DFT results

Formula; Space group; Case; Theory; Remark; Result
Al3Co8Cr4Ge; R-3m; -; r2SCAN + spin-orbit coupling; -; "magnetic anisotropy constant 0.012 MJ/m³; magnetic anisotropy energy 0.0011 meV per magnetic atom; magnetic anisotropy field 0.035 T; magnetic hardness parameter 0.15; bound on the energy product 22 kJ/m³"
rock-salt PbTe; Fm-3m; Co on Pb's site, in the growth that favours it most; r2SCAN+rVV10 with HSE06 band edges; further charges may be stable; formation energy with Fermi level in mid gap 1.30 eV
Os3LuB2; P6/mmm; Os-189 Mossbauer data; DFT-r2SCAN; -; "isomer shift against a source of ¹⁸⁹Ir (Os) -0.11 mm/s; quadrupole coupling (Os) -11.98 mm/s; field gradient Vzz (Os) -16.8 ×10²¹ V/m²; field gradient's asymmetry (Os) 0.80"
SnZnLa; P63/mmc; neutral tin vacancy defect (v_{Sn}), Sn-rich growth conditions; DFT-r2SCAN; ends as Zn on Sn's site, 4.8 Å from a vacancy of Zn; defect formation energy 2.46 eV